[DFT (LDA)] NiAuIn4 (P4/mmm) (remark: doubtful: the cell and its end members may not have kept one structure): mixing energy relative to AuIn2 and NiIn2 in the Fm-3m structure = 4.666 meV atom⁻¹